Compound, Space group, Functional, Reflection dip wavelength λ_dip [nm], Reflectance R(λ_dip) [%]
Cu2CeLaGe2, P-3m1, r2SCAN, 440, 38
primitive tetragonal Rh4DyB4, -, r2SCAN, 500, 48